Calculated properties

## Al₂GaY in #123, silicon substitutional on aluminum, 1 in 16
TASK results
density of states within about 0.4 eV of the Fermi level: 0.289 states/eV per atom

## orthorhombic palladium monosilicide, zinc substitutional on palladium, 1 in 16
GGA-PBEsol results
density of states within about 0.4 eV of the Fermi level: 0.298 states/eV per atom

## Mn2IrN in P-6m2
GGA-PBEsol results
density of states within about 0.4 eV of the Fermi level: 0.989 states/eV per atom

## AlAg₆Mg₅ in #12, neutral magnesium vacancy (site 1 of 3), 24-atom cell
WC results
density of states within about 0.4 eV of the Fermi level: 0.275 states/eV per atom

## L12 TiAl3 in Pm-3m, Hf substituting for Ti, 1 in 8
optPBE-vdW results
density of states within about 0.4 eV of the Fermi level: 0.551 states/eV per atom

## IrCoCuSi in F-43m, Pd substituting for Cu, 1 in 8
rMS-RPBEl results
density of states within about 0.4 eV of the Fermi level: 0.646 states/eV per atom

## palladium silicide in #225, gallium substitutional on silicon, 1 in 8
r2SCAN+SOC results
density of states within about 0.4 eV of the Fermi level: 0.414 states/eV per atom

## Ca6AuAg in I4/mmm
GGA-PBEsol results
remark: doubtful: it relaxed to a cell whose proportions differ from the given one's by over 8%
density of states within about 0.4 eV of the Fermi level: 0.895 states/eV per atom